Calculated properties

Q: What does DFT-PBE give for tetragonal O6RuSr2Ti (#87) (under biaxial strain of +2.4% in the (001) plane)?
A: The volume is 12.6 Å³/atom.